crystal	space group	method	remark	energy of mixing from Cu2CrS4 and Co2CrS4 in the P-42m structure [meV/atom]	Poisson's ratio (Hill average)
CoCuCrS$_4$	P222, No. 16	r²SCAN+rVV10	doubtful	-18.25	0.268